DFT results

## Re3TcRu2B9 in P3m1
DFT (r2SCAN) results
volumetric mass density: 11.12 g/cc
signed distance to the hull of all other phases (positive above): 21 meV per atom
atomisation energy per atom: 6.88 eV atom⁻¹
D(E_F): 0.29 per eV per atom